| Compound | Symmetry | Case | Method | Static relative permittivity |
|---|---|---|---|---|
| AlGaSe5 | I-4 | at a pressure of 0.5 GPa | r2SCAN meta-GGA | 22.9 |